DFT results

Q: What does r2SCAN+rVV10 give for BaLuCuTe₂Se [Cmcm, orthorhombic]?
A: The minimum Cu–Se interatomic distance is 2.51 Å, the minimum Cu–Te interatomic distance is 2.61 Å, the minimum Lu–Se interatomic distance is 2.82 Å and the minimum Ba–Se interatomic distance is 3.29 Å.

Q: What does r2SCAN+U give for Cr₂PaTiO₈ [I4̄m2, tetragonal]?
A: The minimum Cr–O interatomic distance is 1.76 Å, the minimum Ti–O interatomic distance is 2.07 Å and the minimum Pa–O interatomic distance is 2.16 Å.

Q: What does r2SCAN+rVV10 give for C₈H₁₀Br₂Cl₄N₆O₂Pd [P1̄, triclinic]?
A: The minimum H–Cl interatomic distance is 2.26 Å and the minimum Pd–Cl interatomic distance is 2.31 Å.

Task: estimate the r2SCAN+rVV10 result for AgTa₄S₈ [Pm, monoclinic].
Answer: minimum Ag–S interatomic distance 2.38 Å and minimum Ta–S interatomic distance 2.43 Å

Q: What does r2SCAN give for Ir₃Al₄ [R3̄m, rhombohedral]?
A: The minimum Ir–Al interatomic distance is 2.49 Å.

Task: estimate the r2SCAN result for SrAg₂GaSi [I4mm, tetragonal].
Answer: minimum Ga–Si interatomic distance 2.43 Å, minimum Ag–Si interatomic distance 2.59 Å and minimum Sr–Ga interatomic distance 3.39 Å

Task: estimate the r2SCAN result for Rh₂IrZn₅ [I4/mmm, tetragonal].
Answer: minimum Ir–Zn interatomic distance 2.59 Å, minimum Rh–Zn interatomic distance 2.59 Å and Zn–Zn nearest-neighbor distance 2.59 Å

Task: estimate the r2SCAN+rVV10 result for KLiYCl₅ [C2/c, monoclinic].
Answer: minimum Li–Cl interatomic distance 2.33 Å, minimum Y–Cl interatomic distance 2.63 Å and minimum K–Cl interatomic distance 3.07 Å

Task: estimate the r2SCAN+U result for TlSr₂FeO₅ [Cmc2₁, orthorhombic].
Answer: minimum Fe–O interatomic distance 1.86 Å, minimum Tl–O interatomic distance 2.25 Å and minimum Sr–O interatomic distance 2.54 Å

Task: estimate the r2SCAN+U result for NaUF₅·H₂O [P2₁/c, monoclinic].
Answer: minimum O–H interatomic distance 0.97 Å, minimum H–F interatomic distance 1.84 Å, minimum U–F interatomic distance 2.17 Å and minimum Na–F interatomic distance 2.27 Å

Task: estimate the r2SCAN result for SrAgZnAl₂ [Imm2, orthorhombic].
Answer: minimum Zn–Al interatomic distance 2.58 Å, minimum Ag–Al interatomic distance 2.62 Å and minimum Sr–Zn interatomic distance 3.38 Å

Q: What does r2SCAN give for NaPuBe2H8 [P-3]?
A: The minimum Be–H interatomic distance is 1.41 Å, the minimum Na–H interatomic distance is 2.20 Å and the minimum Pu–H interatomic distance is 2.27 Å.

Task: estimate the r2SCAN result for Ti₂Mn₂Rh₂GaAl [P4̄m2, tetragonal].
Answer: minimum Mn–Ga interatomic distance 2.64 Å, minimum Rh–Al interatomic distance 2.64 Å, minimum Ti–Mn interatomic distance 2.64 Å and minimum Ti–Rh interatomic distance 2.64 Å

Q: What does r2SCAN+rVV10 give for C6H8O4Zn [P-1]?
A: The minimum H–C interatomic distance is 1.09 Å, the minimum C–O interatomic distance is 1.26 Å and the minimum Zn–O interatomic distance is 1.91 Å.

Q: What does r2SCAN give for Sc4CuAg [F-43m]?
A: The minimum Sc–Cu interatomic distance is 2.66 Å and the minimum Sc–Ag interatomic distance is 2.96 Å.

Task: estimate the r2SCAN+rVV10 result for TlCu2IBr2 [P21/m].
Answer: minimum Cu–Br interatomic distance 2.48 Å, minimum Cu–I interatomic distance 2.64 Å and minimum Tl–Br interatomic distance 3.23 Å

Q: What does r2SCAN give for Y₃Rh₂Al₉ [Immm, orthorhombic]?
A: The minimum Rh–Al interatomic distance is 2.55 Å, the Al–Al nearest-neighbor distance is 2.57 Å, the minimum Y–Rh interatomic distance is 3.05 Å and the minimum Y–Al interatomic distance is 3.11 Å.

Q: What does r2SCAN give for Au2Zn3Al [Cmcm]?
A: The Zn–Zn nearest-neighbor distance is 2.44 Å, the minimum Au–Zn interatomic distance is 2.58 Å and the minimum Zn–Al interatomic distance is 2.68 Å.

Task: estimate the r2SCAN result for MgVRhIr [F4̄3m, cubic].
Answer: minimum Mg–Ir interatomic distance 2.63 Å, minimum Mg–Rh interatomic distance 2.63 Å and minimum V–Rh interatomic distance 2.63 Å

Q: What does r2SCAN+rVV10 give for La4P3Se [Cmmm]?
A: The minimum La–P interatomic distance is 2.97 Å and the minimum La–Se interatomic distance is 3.08 Å.

Task: estimate the r2SCAN+rVV10 result for NaTlPo [P4/nmm, tetragonal].
Answer: minimum Na–Po interatomic distance 3.18 Å and minimum Tl–Po interatomic distance 3.21 Å

Task: estimate the r2SCAN result for Ca₂AsPO₇ [Cm, monoclinic].
Answer: minimum P–O interatomic distance 1.53 Å, minimum As–O interatomic distance 1.66 Å and minimum Ca–O interatomic distance 2.28 Å

Q: What does r2SCAN give for Mg₂Ir₅B₂P [P4/mbm, tetragonal]?
A: The minimum Ir–B interatomic distance is 2.17 Å, the minimum Ir–P interatomic distance is 2.52 Å and the minimum Mg–B interatomic distance is 2.62 Å.

Task: estimate the r2SCAN+rVV10 result for Na2SrI4 [Imma].
Answer: minimum Na–I interatomic distance 3.01 Å and minimum Sr–I interatomic distance 3.25 Å

Task: estimate the r2SCAN result for NiCu2 [Pnma].
Answer: minimum Ni–Cu interatomic distance 2.46 Å

Task: estimate the r2SCAN result for Nb₄Mn₅Al [P4/mmm, tetragonal].
Answer: minimum Nb–Mn interatomic distance 2.64 Å and minimum Mn–Al interatomic distance 2.66 Å

Q: What does r2SCAN give for Sc5TaCo6 [Immm]?
A: The minimum Ta–Co interatomic distance is 2.61 Å and the minimum Sc–Co interatomic distance is 2.67 Å.

Q: What does r2SCAN+rVV10 give for CdBi₂ [C2/m, monoclinic]?
A: The Bi–Bi nearest-neighbor distance is 3.12 Å and the minimum Cd–Bi interatomic distance is 3.12 Å.

Task: estimate the r2SCAN result for Y2GeP [Cmcm].
Answer: minimum Y–P interatomic distance 2.71 Å and Ge–Ge nearest-neighbor distance 2.72 Å

Q: What does r2SCAN+rVV10 give for GeSb₂Se₄ [R3m, rhombohedral]?
A: The minimum Ge–Se interatomic distance is 2.63 Å and the minimum Sb–Se interatomic distance is 2.78 Å.

Q: What does r2SCAN give for Eu₅Rh₂ [C2/c, monoclinic]?
A: The minimum Eu–Rh interatomic distance is 2.88 Å.

Q: What does r2SCAN give for SrPd₂As₂ [I4/mmm, tetragonal]?
A: The minimum Pd–As interatomic distance is 2.54 Å and the minimum Sr–Pd interatomic distance is 3.28 Å.